Calculated properties

Crystal, Space group, System, Theory, Remark, Result
Se, C2/m, -, PBE+D3(BJ), -, ⟨vF⟩ 5.786 10⁵ m/s; relative energy E_rel (reference: P3221 structure) 97.96 meV/atom
rock-salt HfN, Fm-3m, -, TPSS, doubtful, ⟨vF⟩ 10.84 10⁵ m/s
AuCu3-type Sn3Th, -, -, r2SCAN, doubtful, ⟨vF⟩ 5.878 10⁵ m/s
L12 AgPt3, Pm-3m, -, PBEsol, doubtful, ⟨vF⟩ 4.034 10⁵ m/s
PdAu, R-3m, -, TPSS, -, ⟨vF⟩ 5.209 10⁵ m/s
zirconium phosphide ZrP2, P6/mmm, -, optB88-vdW, doubtful, ⟨vF⟩ 6.338 10⁵ m/s
simple cubic As, -, -, SCAN, -, ⟨vF⟩ 16.87 10⁵ m/s
titanium molybdenum nitride TiMoN2, P-3m1, in the unit cell of HfMoN2, r2SCAN+rVV10, -, ⟨vF⟩ 3.623 10⁵ m/s
CuPt intermetallic, P4/mmm, -, vdW-DF2, -, ⟨vF⟩ 4.265 10⁵ m/s
SrCd2Ag intermetallic, P4/mmm, in the unit cell of SrIn2Ag, PBEsol, -, ⟨vF⟩ 5.669 10⁵ m/s
Ag2PdAl, P3m1, at 2.5 GPa, r2SCAN, doubtful, ⟨vF⟩ 7.898 10⁵ m/s
silver arsenide AgAs3, Pm-3m, -, LDA, doubtful, ⟨vF⟩ 6.437 10⁵ m/s
Cu2SnBi, P-6m2, -, PBE, doubtful, ⟨vF⟩ 8.453 10⁵ m/s
hcp Sn, P63/mmc, at 1.5 GPa, LDA, doubtful, ⟨vF⟩ 12.43 10⁵ m/s
YSn3 intermetallic, Fm-3m, in the unit cell of YCd3, PW91, doubtful, ⟨vF⟩ 6.085 10⁵ m/s
BaGd, Pm-3m, "+2% biaxial strain in the (001) plane, other dimensions held", LDA, -, ⟨vF⟩ 1.300 10⁵ m/s; max. atomic spin moment ms 6.817 Bohr magnetons; strain energy 3.680 meV/atom; mean in-plane normal stress in the tension-positive convention 0.739 GPa
MoAg intermetallic, Cmmm, -, PBEsol, doubtful, ⟨vF⟩ 5.085 10⁵ m/s
CoAuAg2 intermetallic, Pmm2, -, optB88-vdW, doubtful, ⟨vF⟩ 2.483 10⁵ m/s
TiNbN2, P4/mmm, +1.6% biaxial strain in the (110) plane, LDA, doubtful, ⟨vF⟩ 7.453 10⁵ m/s
TiAl2, Fm-3m, -, r2SCAN, -, ⟨vF⟩ 4.465 10⁵ m/s
CuPdNiZn intermetallic, F-43m, -, PBEsol, -, ⟨vF⟩ 6.829 10⁵ m/s
SiNi3, Pm-3m, -, WC, -, ⟨vF⟩ 1.680 10⁵ m/s
AuSn2, Fm-3m, -, PBEsol, doubtful, ⟨vF⟩ 9.654 10⁵ m/s
Pt2CuIn intermetallic, P4/mmm, -2% axial strain in the [100] direction, PBE, doubtful, ⟨vF⟩ 5.809 10⁵ m/s